Calculated properties

compound  space group  theory  result
C2 Ga1 Ta1  P63mc  GGA-PBEsol  density 8.687 g cm⁻³; ⟨dNN⟩ 2.024 angstrom; lattice parameter along the a axis 3.440 angstrom; lattice constant c 10.25 angstrom; mean bond length between the Ta site and its 4 nearest neighbours 2.043 angstrom
TaW2MoS8  P-6m2  PBE+D3(BJ)  density 7.044 g cm⁻³; ⟨dNN⟩ 2.420 angstrom; lattice parameter along the a axis 3.190 angstrom; lattice constant c 24.10 angstrom; mean bond length between the Ta site and its 6 nearest neighbours 2.443 angstrom
Ac2 Pb1 Zn1  Fm-3m  r²SCAN  density 9.062 g cm⁻³; ⟨dNN⟩ 3.510 angstrom; lattice parameter along the a axis 8.106 angstrom; mean bond length between the Pb site and its 8 nearest neighbours 3.510 angstrom
SiSn  P63/mmc  GGA-PBEsol  density 5.572 g cm⁻³; ⟨dNN⟩ 2.810 angstrom; lattice parameter along the a axis 3.771 angstrom; lattice constant c 7.105 angstrom; shortest distance between tin and a neighbouring atom 2.810 angstrom